Calculated properties

With PBEsol, we obtain for the Ru impurity on the (111) surface of Ir (space group #225) (Ru dopant occupying a surface Ir lattice site in the middle of the terrace, one dopant per 8.1 Å step length, non-reconstructed (332) vicinal slab, 12.5 Å terraces, close-packed B-step with a triangular microfacet) a z − z(unrelaxed terrace) of -0.10 Å and a nearest Ru–Ir separation of 2.63 Å.

With PBEsol, we obtain for the Co impurity on the (111) surface of Rh (space group #225) (unreconstructed vicinal (332), close-packed B-type steps (triangular microfacet), terrace width 12.3 Å, one Co per 8.0 Å of step length, Co adatom at an hcp terrace site) a z − z(unrelaxed terrace) of 1.63 Å and a nearest Co–Rh separation of 2.32 Å.